low-cristobalite SiO2 (101) facet terminated by single silanols at 4.9/nm², Mg atom (bonded to 7 C, and to O of the surface) of intact adsorbed MgCp2, coverage = 0.61/nm2 | HSE06 ΔSCF on r2SCAN+rVV10 geometries (remark: its lab check passed, but had no case like this; partly dissociated, with a bond stretched by over 18%; its calibration, in a metal, may not carry over) | Mg 2p3/2 core-level binding energy (CLBE, from the surface's pre-adsorption vacuum level, aligned to one measured peak) 56.45 eV
clean MgO(100) slab, surface Mg atom (bonded to 5 O, and to F of the adsorbate; level with the adsorbate-free surface's top heavy atom; one of 4 alike) beside intact adsorbed SiF4, coverage = 0.71/nm2 | HSE06 ΔSCF on r2SCAN+rVV10 geometries (remark: its lab check passed, but had no case like this; its calibration, in a metal, may not carry over) | Mg 2p3/2 core-level binding energy (CLBE, from the surface's pre-adsorption vacuum level, aligned to one measured peak) 54.15 eV
Ru(0001), with a quarter layer of O in hcp hollows (2×2), Mg atom (bonded to 6 C, and to O of the surface) of intact adsorbed MgCp2, coverage 0.99 per nm² | r2SCAN ΔSCF on r2SCAN+rVV10 geometries (remark: its lab check passed, but had no case like this; partly dissociated, with a bond stretched by over 18%; its calibration, in a metal, may not carry over) | Mg 2p3/2 XPS peak position on a Fermi-referenced binding-energy scale calibrated with one measured line 50.65 eV
hydroxylated alpha-phase Al2O3 (0001) with 15.3 × 10¹⁴ bridging OH groups per cm², Mg atom (bonded to 5 C, and to 2 O of the surface) of intact adsorbed MgCp2, coverage = 0.73/nm2 | HSE06 ΔSCF on r2SCAN+rVV10 geometries (remark: its lab check passed, but had no case like this; partly dissociated, with a bond stretched by over 18%; its calibration, in a metal, may not carry over) | Mg 2p3/2 core-level binding energy (CLBE, from the surface's pre-adsorption vacuum level, aligned to one measured peak) 55.27 eV
clean AlN(10-10) slab, Mg atom (bonded to 4 C, and to 2 N and Al of the surface) of intact adsorbed MgCp2, coverage = 1.08/nm2 | r2SCAN ΔSCF on r2SCAN+rVV10 geometries (remark: its lab check passed, but had no case like this; partly dissociated, with a bond stretched by over 18%; its calibration, in a metal, may not carry over) | Mg 2p3/2 core-level binding energy (CLBE, from the surface's pre-adsorption vacuum level, aligned to one measured peak) 55.87 eV
Si(100)-(2×1) slab with one OH at the same end of every dimer in a row and one H at the opposite end, Mg atom (bonded to 10 C, and to O of the surface) of intact adsorbed MgCp2, coverage = 0.85/nm2 | PBEsol ΔSCF on r2SCAN+rVV10 geometries (remark: its lab check passed, but had no case like this; its calibration, in a metal, may not carry over) | Mg 2p3/2 core-level binding energy (CLBE, from the surface's pre-adsorption vacuum level, aligned to one measured peak) 55.16 eV
am-InGaZnO4 with a surface OH concentration of 6.9 per nm², Mg atom (in HMgO; bonded to O, and to 3 O of the surface) of the adsorbed product of the step O-Mg(C5H5)* + H2O → O-Mg(OH)* + CpH (earlier: MgCp2 binds at O-H and loses Cp as CpH), coverage = 0.86/nm2 | r2SCAN ΔSCF on r2SCAN+rVV10 geometries (remark: its lab check passed, but had no case like this; one small patch, and a learned potential made the glass; the surface is metastable, as it has a lower form; its calibration, in a metal, may not carry over; the product may have lower forms) | Mg 2p3/2 core-level binding energy (CLBE, from the surface's pre-adsorption vacuum level, aligned to one measured peak) 55.68 eV
gaseous bis(ethylcyclopentadienyl)magnesium (Mg(EtCp)2), Mg atom (bonded to 10 C), free molecule | r2SCAN ΔSCF on r2SCAN+rVV10 geometries (remark: its lab check passed, but lacked some of these elements; its calibration, in a metal, may not carry over) | EB(Mg 2p3/2) (E_vac = 0, calibrated to one experimental line) 56.35 eV
clean RuAl(110) slab, Mg atom (bonded to 4 C, and to 2 Ru of the surface) of intact adsorbed MgCp2, coverage = 1.00/nm2 | RPBE ΔSCF on r2SCAN+rVV10 geometries (remark: its lab check passed, but had no case like this; partly dissociated, with a bond stretched by over 18%; its calibration, in a metal, may not carry over; at best metastable, as a reacted form is lower) | Mg 2p3/2 XPS peak position on a Fermi-referenced binding-energy scale calibrated with one measured line 50.19 eV
clean Cu(111) surface, Mg atom (bonded to 4 C, and to 4 Cu of the surface) of intact adsorbed MgCp2, coverage = 1.14/nm2 | PBEsol ΔSCF on r2SCAN+rVV10 geometries (remark: its lab check passed, but had no case like this; partly dissociated, with a bond stretched by over 18%; its calibration, in a metal, may not carry over; at best metastable, as a reacted form is lower) | Mg 2p3/2 XPS peak position on a Fermi-referenced binding-energy scale calibrated with one measured line 49.89 eV